Simulation summary

## rhombohedral MgCo<sub>4</sub>O<sub>8</sub> in R3m, #160
DFT-PBEsol results
lattice constant a: 5.603 Å
lattice constant c: 14.26 Å
density: 4.987 g/cm³
mean distance to the nearest neighbour: 1.851 Å

## CuAu-type GaInP<sub>2</sub>, biaxial ε<sub>∥</sub> = +0.8%, (001) plane
DFT-PBEsol results
lattice constant a: 4.020 Å
lattice constant c: 5.645 Å
density: 4.487 g/cm³
mean distance to the nearest neighbour: 2.424 Å
shortest distance from P to its first shell of neighbours: 2.389 Å
longest distance from P to its first shell of neighbours: 2.527 Å